Calculated properties

[PBEsol] CsCl-type TiZn: volume = 14.9 Å³ per atom
[PBEsol] TiSi3O8 (I-42d), I-4 order: formation energy = -2.89 eV per atom
[PBE] Ni4AgCuSn2 (R-3m), +2.25% uniaxial strain along [0001], other dimensions held: density of states within about 0.2 eV of the Fermi level = 0.597 states/eV per atom, energy relative to the unstrained cell = 4.759 meV/atom, uniaxial stress, positive in tension = 4.295 GPa
[PBEsol] PbSrTi₂O₆ (P4mm), on the lattice of BaSrTi2O6: hole mass (harmonic mean over directions) = 1.508 m_e